Simulation summary

compound, case, theory, remark, result
metal-ferroelectric-metal stack of (001)-oriented P4mm PbZr0.5Ti0.5O3 and Cu(001) electrodes at zero bias, "16 cation planes thick, ending in (Zr,Ti)O2 below and PbO above, ordered alloy, fcc Cu strained to fit the film, single domain, polarized toward the top interface, at the interface that the polarization points away from", r²SCAN+rVV10, not checked against measurements, "interfacial separation (outermost film cations to first electrode plane) 2.37 Å; electrode rumpling (first atomic layer) 0.53 Å; area-normalized Bader charge of the adjacent half-electrode 2.74 e/nm²; avg. Bader charge, outermost film O -1.24 e; furthest extent of the film's oxygen beyond its last cation layer towards the electrode 0.37 Å"
short-circuited TiN(111)/Hf0.5Zr0.5O2(001)/TiN(111) capacitor with a polar Pca2_1 film and Ti-terminated electrodes, "8 cation planes thick, ordered alloy, rock-salt TiN strained to fit the film, abrupt single-domain model, polarization counted from cubic fluorite, with Ru in place of the metal of the electrode's first plane at its top interface, polarized toward the top interface, at the interface that the polarization points toward", r²SCAN+rVV10, not checked against measurements; the film reconstructed here, "interfacial separation (outermost film cations to first electrode plane) 2.52 Å; electrode rumpling (first atomic layer) 0.65 Å; area-normalized Bader charge of the adjacent half-electrode -1.04 e/nm²; avg. Bader charge, outermost film O -1.27 e; furthest extent of the film's oxygen beyond its last cation layer towards the electrode 0.83 Å"
"short-circuited metal-insulator-metal stack of Pt(110), monoclinic P21/c ZrO2(001) and Pt(110)", "8 cation planes thick, clamped to the polar phase's lattice, twofold axis a along the polar phase's long axis, fcc Pt strained to fit the film, abrupt single-domain model, at the narrower of its two interfaces", r²SCAN+rVV10, not checked against measurements; the electrode is strained by up to 5.3%; an electrode reconstructed, "interfacial separation (outermost film cations to first electrode plane) 2.57 Å; electrode rumpling (first atomic layer) 0.59 Å; area-normalized Bader charge of the adjacent half-electrode -0.47 e/nm²; avg. Bader charge, outermost film O -1.17 e; furthest extent of the film's oxygen beyond its last cation layer towards the electrode 1.13 Å"
metal-ferroelectric-metal stack of (001)-oriented Pca2_1 Hf0.5Zr0.5O2 and Si-terminated CoSi2(001) at zero bias, "8 cation planes thick, ordered alloy, fluorite-type CoSi2 strained to fit the film, abrupt single-domain model, polarization counted from cubic fluorite, with 1/2 N added for each outermost cation at its top interface, polarized toward the top interface, at the interface that the polarization points toward", r²SCAN+rVV10, not checked against measurements; the electrode is strained by up to 5.1%; the film reconstructed here, "interfacial separation (outermost film cations to first electrode plane) 2.73 Å; electrode rumpling (first atomic layer) 0.23 Å; area-normalized Bader charge of the adjacent half-electrode 7.44 e/nm²; avg. Bader charge, outermost film N -1.86 e; avg. Bader charge, outermost film O -1.48 e; furthest extent of the film's nitrogen beyond its last cation layer towards the electrode 0.83 Å"
"metal–ferroelectric–metal stack (P4mm PbZr0.5Ti0.5O3 (001) film, VN (001) electrodes, short-circuited)", "17 cation planes thick, ending in PbO, ordered alloy, rock-salt VN strained to fit the film, abrupt single-domain model, at the interface that the polarization points away from", r²SCAN+rVV10, not checked against measurements, "interfacial separation (outermost film cations to first electrode plane) 2.75 Å; electrode rumpling (first atomic layer) 0.73 Å; area-normalized Bader charge of the adjacent half-electrode 2.92 e/nm²; avg. Bader charge, outermost film O -1.14 e; furthest extent of the film's oxygen beyond its last cation layer towards the electrode 0.68 Å"
short-circuited RuO2(100)/Hf0.5Zr0.5O2(001)/RuO2(100) capacitor with a polar Pca2_1 film and O-terminated electrodes, "6 cation planes thick, ordered alloy, rutile RuO2 strained to fit the film, abrupt single-domain model, polarization counted from cubic fluorite, polarity named as it started, at the interface that the polarization points toward", r²SCAN+rVV10, not checked against measurements; the film distorted out of its phase; the film reconstructed here, "interfacial separation (outermost film cations to first electrode plane) 1.57 Å; electrode rumpling (first atomic layer) 0.51 Å; area-normalized Bader charge of the adjacent half-electrode -1.77 e/nm²; avg. Bader charge, outermost film O -1.12 e; furthest extent of the film's oxygen beyond its last cation layer towards the electrode 1.33 Å"
Ni(001)/Pca2_1-Hf0.5Zr0.5O2(001)/Ni(001) junction in short circuit, "10 cation planes thick, ordered alloy, fcc Ni strained to fit the film, abrupt single-domain model, polarization counted from cubic fluorite, at the interface that the polarization points toward", r²SCAN+rVV10, not checked against measurements, "interfacial separation (outermost film cations to first electrode plane) 2.29 Å; electrode rumpling (first atomic layer) 0.47 Å; area-normalized Bader charge of the adjacent half-electrode -1.19 e/nm²; mean magnetic moment in the electrode's first plane 0.64 μB; avg. Bader charge, outermost film O -1.26 e; furthest extent of the film's oxygen beyond its last cation layer towards the electrode 0.57 Å"
ferroelectric o-phase (Pca21) ZrO2 (111) layer between two grounded Ru (0001) contacts, "6 cation planes thick, hcp Ru strained to fit the film, abrupt single-domain model, polarization counted from cubic fluorite, with 1/2 O added for each outermost cation at its top interface, polarized toward the top interface, at the interface that the polarization points away from", r²SCAN+rVV10, not checked against measurements, "interfacial separation (outermost film cations to first electrode plane) 2.90 Å; electrode rumpling (first atomic layer) 0.16 Å; area-normalized Bader charge of the adjacent half-electrode 1.50 e/nm²; avg. Bader charge, outermost film O -1.24 e; furthest extent of the film's oxygen beyond its last cation layer towards the electrode 1.00 Å"
"short-circuited metal/ferroelectric/metal stack of wurtzite Al0.67Sc0.33N (0001) on Pt(111), topped by W(110)", "8 cation planes thick, ordered alloy with zigzag chains of the rarer cation, fcc Pt and bcc W strained to fit the film, abrupt single-domain model, polarized away from the top interface, at the interface that the polarization points toward", r²SCAN+rVV10, not checked against measurements; an electrode reconstructed, "interfacial separation (outermost film cations to first electrode plane) 2.41 Å; electrode rumpling (first atomic layer) 0.14 Å; area-normalized Bader charge of the adjacent half-electrode -5.41 e/nm²; avg. Bader charge, outermost film N -2.18 e; furthest extent of the film's nitrogen beyond its last cation layer towards the electrode -0.48 Å"
"(001)-oriented tetragonal P4mm PbTiO3 sandwiched between SrO-terminated SrRuO3(001) (bottom) and Au(001) (top), with the electrodes shorted", "17 cation planes thick, ending in TiO2, cubic perovskite SrRuO3 and fcc Au strained to fit the film, abrupt single-domain model, polarized away from the top interface, at the interface that the polarization points away from", r²SCAN+rVV10, not checked against measurements; the top electrode is strained by up to 5.7%, "interfacial separation (outermost film cations to first electrode plane) 2.58 Å; electrode rumpling (first atomic layer) 0.00 Å; area-normalized Bader charge of the adjacent half-electrode 1.42 e/nm²; avg. Bader charge, outermost film O -1.16 e; furthest extent of the film's oxygen beyond its last cation layer towards the electrode 0.25 Å"
a shorted capacitor of wurtzite Al0.67Sc0.33N (0001) between Ru(0001) electrodes, "8 cation planes thick, ordered alloy with zigzag chains of the rarer cation, hcp Ru strained to fit the film, abrupt single-domain model, with 1 N added for each outermost cation at its top interface, polarized toward the top interface, at the interface that the polarization points toward", r²SCAN+rVV10, not checked against measurements, "interfacial separation (outermost film cations to first electrode plane) 3.20 Å; electrode rumpling (first atomic layer) 0.31 Å; area-normalized Bader charge of the adjacent half-electrode 6.60 e/nm²; avg. Bader charge, outermost film N -1.66 e; furthest extent of the film's nitrogen beyond its last cation layer towards the electrode 2.03 Å"
"w-Al0.67Sc0.33N(0001) capacitor (Mo(110) electrodes, shorted, V = 0)", "8 cation planes thick, ordered alloy with zigzag chains of the rarer cation, bcc Mo strained to fit the film, abrupt single-domain model, with Al in place of all the outermost cations at its top interface, polarized toward the top interface, at the interface that the polarization points toward", r²SCAN+rVV10, not checked against measurements, "interfacial separation (outermost film cations to first electrode plane) 2.52 Å; electrode rumpling (first atomic layer) 0.46 Å; area-normalized Bader charge of the adjacent half-electrode -3.05 e/nm²; avg. Bader charge, outermost film N -2.32 e; furthest extent of the film's nitrogen beyond its last cation layer towards the electrode -0.38 Å"
a shorted capacitor of polar (Pca21) Hf0.5Zr0.5O2 (001) between Mo(110) electrodes, "8 cation planes thick, ordered alloy, bcc Mo strained to fit the film, single domain, polarization counted from cubic fluorite, with In in place of all the outermost cations and 1/2 O removed for each outermost cation at its top interface, polarized away from the top interface, at the interface that the polarization points away from", r²SCAN+rVV10, not checked against measurements; an interface reacted; the film reconstructed here, "interfacial separation (outermost film cations to first electrode plane) 2.67 Å; electrode rumpling (first atomic layer) 0.22 Å; area-normalized Bader charge of the adjacent half-electrode 4.19 e/nm²; avg. Bader charge, outermost film O -1.09 e; furthest extent of the film's oxygen beyond its last cation layer towards the electrode 1.48 Å"
wurtzite-structured Al0.86Sc0.14N(0001) thin film with cobalt (0001) top and bottom electrodes shorted together, "8 cation planes thick, ordered alloy with zigzag chains of the rarer cation, hcp Co strained to fit the film, abrupt single-domain model, at the interface that the polarization points away from", r²SCAN+rVV10, not checked against measurements; an electrode reconstructed, "interfacial separation (outermost film cations to first electrode plane) 2.45 Å; electrode rumpling (first atomic layer) 0.37 Å; area-normalized Bader charge of the adjacent half-electrode 3.21 e/nm²; mean magnetic moment in the electrode's first plane 1.85 μB; avg. Bader charge, outermost film N -2.07 e; furthest extent of the film's nitrogen beyond its last cation layer towards the electrode 0.74 Å"
metal-ferroelectric-metal stack of (001)-oriented P4mm PbZr0.5Ti0.5O3 and Cr(001) electrodes at zero bias, "17 cation planes thick, ending in (Zr,Ti)O2, ordered alloy, bcc Cr strained to fit the film, abrupt single-domain model, at the interface that the polarization points away from", r²SCAN+rVV10, not checked against measurements, "interfacial separation (outermost film cations to first electrode plane) 2.23 Å; electrode rumpling (first atomic layer) 0.00 Å; area-normalized Bader charge of the adjacent half-electrode 3.52 e/nm²; avg. Bader charge, outermost film O -1.26 e; furthest extent of the film's oxygen beyond its last cation layer towards the electrode 0.35 Å"
metal-ferroelectric-metal stack of (001)-oriented P4mm PbZr0.5Ti0.5O3 and Pd(001) electrodes at zero bias, "17 cation planes thick, ending in (Zr,Ti)O2, ordered alloy, fcc Pd strained to fit the film, abrupt single-domain model, at the interface that the polarization points away from", r²SCAN+rVV10, not checked against measurements, "interfacial separation (outermost film cations to first electrode plane) 2.38 Å; electrode rumpling (first atomic layer) 0.00 Å; area-normalized Bader charge of the adjacent half-electrode 1.52 e/nm²; avg. Bader charge, outermost film O -1.16 e; furthest extent of the film's oxygen beyond its last cation layer towards the electrode 0.30 Å"